monoclinic Al6As5P (#8); DFT-LDA; energy of mixing from AlAs and AlP in the F-43m structure 2.338 meV/atom; hole mass (harmonic mean over directions) 0.256 m_e